Computed values

With GGA-PBE, we obtain for the (110) surface of B2 CoFe (space group Pm-3m) (8.0 Å film) a surface energy γ of 2.3 J/m². With rSCAN, we obtain for the (001) surface of W3Ge2Si4 (space group C2/m) (9.0 Å film) (remark: doubtful: it includes the strain energy of another functional's geometry) a surface energy γ of 2.7 J/m². With GGA-PBE, we obtain for L11 AgSbTe2(11-20) (8.7 Å film) a surface energy γ of 0.3 J/m². With GGA-PBEsol, we obtain for orthorhombic PtIrGeSi(100) (space group Pmn21, #31) (7.2 Å film) a surface energy γ of 1.9 J/m². Calculations on the (010) surface of ScInN2 (space group C2/m) (6.4 Å film) with DFT-LDA yield a surface energy γ of 2.3 J/m². With GGA-PBEsol, we obtain for B3 AlP(110) (3.9 Å film) a surface energy γ of 0.8 J/m². With DFT-LDA, we obtain for cubic ZrN(001) (9.1 Å film) (remark: doubtful: it includes the strain energy of another functional's geometry) a surface energy γ of 1.8 J/m². With GGA-PBEsol, we obtain for anatase TiO2(110) (5.3 Å film) a surface energy γ of 1.1 J/m². In experiments on TiO2 (anatase, I41/amd), the mean surface energy is 0.7 J/m². Calculations on orthorhombic TiSi(100) (space group Cmmm, #65) (7.2 Å film) with PET-OMAD-S (machine-learned potential) yield a surface energy γ of 1.7 J/m². Calculations on orthorhombic NiCoGe2(010) (space group Pmc21, #26) (5.9 Å film) with GGA-PBEsol yield a surface energy γ of 2.1 J/m². With GGA-PBE, we obtain for ω-Ti(11-20) (9.1 Å film) a surface energy γ of 2.0 J/m². Measurements on Ti (P63/mmc) find a mean surface energy of 1.7 J/m². With PET-OMat-S (machine-learned potential), we obtain for orthorhombic ordered PdGe0.5Si0.5(100) (space group Pmn21, #31) (6.9 Å film) a surface energy γ of 1.1 J/m². Calculations on the (110) surface of InN (space group F-43m) (14.3 Å film) with GGA-PBE yield a surface energy γ of 1.3 J/m². Calculations on the (100) surface of YFe2B2 (space group I4/mmm) (3.6 Å film) with GGA-PBE yield a surface energy γ of 2.2 J/m². Calculations on the (110) surface of half-Heusler ScAuSn (space group F-43m) (11.5 Å film) with DFT-LDA (remark: doubtful: it includes the strain energy of another functional's geometry) yield a surface energy γ of 1.7 J/m². With PBEsol+D3, we obtain for CaC2-I(110) (space group I4/mmm, #139) (16.2 Å film) (remark: doubtful: it includes the strain energy of another functional's geometry) a surface energy γ of 0.6 J/m².